DFT results

HSE06 run on monoclinic Ca2Mn(AsO4)2·2H2O (P21/c, monoclinic) finished: maximum absolute site-projected moment within Mn spheres = 4.26 μ_B
r²SCAN run on Hf6C3ON2 (C2/m) finished: reflectance at 450 nm = 23 %, reflectance at 550 nm = 57 %, reflectance at 633 nm = 69 %, reflectance at 650 nm = 71 %
r²SCAN run on AgInSn (P1) finished: volume = 24.1 A^3/atom
r²SCAN run on orthorhombic SrAg2F4 (Cmmm, orthorhombic) finished: effective mass of holes in the c direction = 1.2 m0, hole effective mass along a = 2.6 m0
r²SCAN run on monoclinic La2RuAgIn (P21/m, monoclinic) finished: imaginary part of the interband dielectric function at 0.5 eV = 76, imaginary part of the interband dielectric function at 0.75 eV = 47, imaginary part of the interband dielectric function at 1 eV = 36, imaginary part of the interband dielectric function at 1.25 eV = 30, imaginary part of the interband dielectric function at 1.5 eV = 27, imaginary part of the interband dielectric function at 2 eV = 20
r²SCAN run on rhombohedral YAg2Au4Al (R-3m, rhombohedral) finished: absolute value of the nuclear quadrupole coupling constant of aluminum = 5.69 MHz, max. NQR freq. (Al) = 1.71 MHz
r²SCAN+rVV10 run on hexagonal CsMo3Te3 (P63/m, hexagonal) finished: G = 18.3 GPa, Young's modulus = 46.1 GPa, Poisson coefficient = 0.26, D_calc = 6.53 g cm⁻³, bulk modulus B = 26.0 GPa, universal anisotropy index A^U = 3.0
r²SCAN run on monoclinic Sc2MgAu6 (C2/m, monoclinic) finished: unscreened Drude plasma energy = 4.22 eV, lowest bare plasma energy over all polarisations = 3.78 eV, lowest plasmon frequency = 10.95 eV, solar energy absorption of an opaque layer = 44 %, T_lum (film thickness 10 nm) = 30 %, spectral width of the indefinite-permittivity range = 0.00 eV
r²SCAN+U run on monoclinic Li2CuBr4 (C2/m, monoclinic) finished: average Bader volume of Li = 3.9 Å³, average Bader volume of Cu = 12.2 Å³, average Bader volume of Br = 35.3 Å³
HSE06 run on monoclinic Ba2U3S8 (C2/m, monoclinic) finished: theoretical band gap Eg = 2.03 eV
r²SCAN run on SrCrZr2N4 (Cmcm) finished: average QTAIM charge of Sr = 1.45 e, average QTAIM charge of Cr = 1.37 e, average QTAIM charge of Zr = 2.12 e, average QTAIM charge of N = -1.77 e
r²SCAN run on tetragonal BaMg2ZnIn (I4mm, tetragonal) finished: bulk modulus B0 = 36 GPa
r²SCAN+rVV10 run on tetragonal HgCdGeSe4 (I-4, tetragonal) finished: electric field gradient Vzz at Cd = 2.02 ×10²¹ V/m², electric field gradient asymmetry η at the cadmium nucleus = 0.00, electric field gradient Vzz at Ge = -0.89 ×10²¹ V/m², electric field gradient asymmetry η at the germanium nucleus = 0.00, absolute value of the nuclear quadrupole coupling constant of germanium = 4.24 MHz, max. NQR freq. (Ge) = 0.707 MHz
r²SCAN run on tetragonal SrAl4Sb2O12 (I4/m, tetragonal) finished: E_f = -2.73 eV atom⁻¹
r²SCAN run on orthorhombic silver metaphosphate (Pnma, orthorhombic) finished: hydrostatic pressure coefficient of the energy gap = -122 meV/GPa, theoretical band-gap deformation potential dE_g/d ln V = 1.48 eV, theoretical derivative of the smallest direct gap with respect to ln V = 1.48 eV, bulk modulus B = 12.1 GPa
r²SCAN run on tetragonal BiZrSi2O8 (I-4m2, tetragonal) finished: average Bader volume of Bi = 13.4 Å³, average Bader volume of Zr = 9.8 Å³, average Bader volume of Si = 2.9 Å³, average Bader volume of O = 13.8 Å³
r²SCAN+rVV10 run on tetragonal CsK2CdBr5 (I4/mcm, tetragonal) finished: nearest-neighbour bond length d(Cd–Br) = 2.59 Å, nearest-neighbour bond length d(K–Br) = 3.22 Å, nearest-neighbour bond length d(Cs–Br) = 3.78 Å
r²SCAN+rVV10 run on trigonal CaPbGeBr6 (P-31c, trigonal) finished: average Bader volume of Ca = 13.7 Å³, average Bader volume of Pb = 25.6 Å³, average Bader volume of Ge = 17.4 Å³, average Bader volume of Br = 38.9 Å³
r²SCAN run on orthorhombic CeRh (Cmcm, orthorhombic) finished: cerium 5d density of states at the Fermi energy per eV per cerium atom = 0.55, cerium 4f density of states at the Fermi energy per eV per cerium atom = 2.14, rhodium 4d density of states at the Fermi energy per eV per rhodium atom = 0.12
r²SCAN+rVV10 run on rhombohedral BaSrCuAl (R3m, rhombohedral) finished: L* (CIELAB colour) = 85, CIELAB a* (+ red, − green) = -2, b* value = 8, chroma C* = 8
r²SCAN run on Y2Ni4Ga3Si (P-4m2) finished: bulk modulus B0 = 127 GPa
r²SCAN+rVV10 run on monoclinic Sb2AsP (Cm, monoclinic) finished: nearest-neighbour bond length d(Sb–P) = 2.55 Å, nearest-neighbour bond length d(Sb–As) = 2.66 Å
r²SCAN run on orthorhombic Na2YbNb2O7 (Imm2, orthorhombic) finished: nearest-neighbour bond length d(Nb–O) = 1.87 Å, nearest-neighbour bond length d(Na–O) = 2.20 Å, nearest-neighbour bond length d(Yb–O) = 2.42 Å
r²SCAN run on CaAgSn3 (Cmmm), 119Sn Mössbauer spectrum finished: average isomer shift relative to CaSnO3 or SnO2 = 2.12 mm/s
r²SCAN run on hexagonal La3NiPt2In3 (P-62m, hexagonal) finished: bulk modulus B0 = 86 GPa
r²SCAN run on orthorhombic NaLa2AlS5 (Cmc21, orthorhombic) finished: absolute value of the nuclear quadrupole coupling constant of aluminum = 1.49 MHz, max. NQR freq. (Al) = 0.446 MHz
r²SCAN+rVV10 run on Ag2Au3S3 (C2) finished: G = 10.1 GPa, Young's modulus = 28.1 GPa, Poisson coefficient = 0.39, D_calc = 8.55 g cm⁻³, bulk modulus B = 35.1 GPa, universal anisotropy index A^U = 5.1
r²SCAN+rVV10 run on monoclinic Na2ThSnTe4 (P2/m, monoclinic) finished: energy separation between the two highest valence bands = 0.80 eV
r²SCAN run on orthorhombic SrCu3In3 (Pmmn, orthorhombic) finished: imaginary part of the interband dielectric function at 0.5 eV = 105, imaginary part of the interband dielectric function at 0.75 eV = 71, imaginary part of the interband dielectric function at 1 eV = 53, imaginary part of the interband dielectric function at 1.25 eV = 38, imaginary part of the interband dielectric function at 1.5 eV = 25, imaginary part of the interband dielectric function at 2 eV = 12
r²SCAN run on Ho5Tc2O12 (C2/m) finished: electron density-of-states effective mass = 8.4 m0, effective density of states at the conduction band edge at 300 K = 6.2e+20 cm^-3, spacing of the two lowest conduction bands in the spin channel of the CBM = 0.93 eV, hole eff. mass = 4.4 m0, mdh* = 5.4 m0, VB effective density of states at 300 K = 3.1e+20 cm^-3
r²SCAN+U run on tetragonal BaU4O10 (I4/mmm, tetragonal) finished: real relative permittivity (n² − k²) at 633 nm = 4.9, ε2 at 633 nm = 0.87
r²SCAN run on trigonal Ca3Rh2Pd2As4 (P-3m1, trigonal) finished: bulk modulus B0 = 83 GPa